crystal  space group  case  functional  remark  surface energy per unit area [J/m²]
Fe3CoNi2  Pmmm  (110) surface, 6.2 Å film  MEAM (force field)  -  2.0
monoclinic KMnS2  C2/c  (001)-oriented surface, 7.3-Å-thick slab  DFT (PBE)  -  0.5
hexagonal Ti3Pb  P63/mmc  (0001)-oriented surface, 7.1-Å-thick slab  SevenNet-0 (machine-learned potential)  -  1.2
HfTiB2  Pmn21  (100) surface, 6.2 Å film  PET-OMat-S (machine-learned potential)  -  2.8
fluorite-type PtAl2  Fm-3m  (111) surface, 13.6 Å film  PW91  doubtful: it includes the strain energy of another functional's geometry  1.2
tetragonal HfZr2N3  I4/mmm  (110)-oriented surface, 6.9-Å-thick slab  r2SCAN meta-GGA  doubtful: it includes the strain energy of another functional's geometry  1.6
hexagonal AlB2  P6/mmm  (11-20)-oriented surface, 7.5-Å-thick slab  SevenNet-0 (machine-learned potential)  -  1.5
rhombohedral TiTaC2  R-3m  (11-20)-oriented surface, 4.6-Å-thick slab  DFT (PBE)  doubtful: it includes the strain energy of another functional's geometry  3.8
B2 TiCo  Pm-3m  (110)-oriented surface, 10.5-Å-thick slab  r2SCAN meta-GGA  doubtful: it includes the strain energy of another functional's geometry  2.3
orthorhombic TiCoSi4  Amm2  (010)-oriented surface, 3.5-Å-thick slab  DFT (PBEsol)  -  1.6
Ni2AlAs  Pmn21  (100) surface, 10.6 Å film  r2SCAN meta-GGA  doubtful: it includes the strain energy of another functional's geometry  1.6
tetragonal Cu2CdTiS4  I-42m  (100)-oriented surface, 5.4-Å-thick slab  PET-OMat-S (machine-learned potential)  -  0.6
orthorhombic In4GaAs5  Imm2  (010)-oriented surface, 10.8-Å-thick slab  DFT (PBE)  -  0.5
D019 Ti3In  P63/mmc  (0001) surface, 9.5 Å film  PET-OMAD-S (machine-learned potential)  -  1.7
TiVCo2Si2  Pmn21  (100) surface, 7.2 Å film  r2SCAN meta-GGA  -  3.0
hexagonal MgZnO2  P-6m2  (11-20)-oriented surface, 5.3-Å-thick slab  DFT-LDA  -  1.5
Mg2SnSiN4  I-4  (100) surface, 7.1 Å film  DFT (PBEsol)  -  3.0
RbK5Cl6  C2/m  (010) surface, 13.4 Å film  DFT (PBE)  doubtful: it includes the strain energy of another functional's geometry  0.3
hexagonal Ag3In  P-6m2  (11-20)-oriented surface, 9.2-Å-thick slab  DFT (PBE)  -  0.5
rock-salt AgCl  Fm-3m  (001)-oriented surface, 5.5-Å-thick slab  DFT-LDA  doubtful: it includes the strain energy of another functional's geometry  0.4
NaMo3Se3  P63/m  (0001) surface, 8.9 Å film  DFT (PBEsol)  -  1.1
MgTe  P63mc  (10-10) surface, 12.0 Å film  DFT (PBE)  -  0.4
orthorhombic FeB  Pnma  (001)-oriented surface, 4.0-Å-thick slab  DFT (PBEsol)  -  3.2
CuZr2  I4/mmm  (110) surface, 4.5 Å film  EAM (force field)  -  1.3
orthorhombic GeSiO4  Cmmm  (010)-oriented surface, 9.2-Å-thick slab  r2SCAN meta-GGA  -  1.4
fcc NiH  -  (110)-oriented surface, 6.5-Å-thick slab  r2SCAN meta-GGA  -  1.8
trigonal In2O3  P3121  (0001)-oriented surface, 4.9-Å-thick slab  DFT (PBE)  doubtful: it includes the strain energy of another functional's geometry  1.1
B20 CoSi  P213  (001) surface, 4.4 Å film  PW91  doubtful: it includes the strain energy of another functional's geometry  1.8
K4PtNiH4  P4/mmm  (110) surface, 11.4 Å film  DFT (PBE)  doubtful: it includes the strain energy of another functional's geometry  0.2
hexagonal WTiSi2  P-6m2  (010)-oriented surface, 7.4-Å-thick slab  PET-OMAD-S (machine-learned potential)  -  2.2
HfTaSi  Fmmm  (110) surface, 8.9 Å film  WC  doubtful: it includes the strain energy of another functional's geometry  2.7
bridgmanite (MgSiO3)  Pnma  (100)-oriented surface, 4.9-Å-thick slab  DFT (PBE)  doubtful: it includes the strain energy of another functional's geometry  1.1